[DFT-PBEsol] cubic FeSi (iron monosilicide) (Pm-3m), Ge_Si center, 1 in 16: substitutional energy = 1.29 eV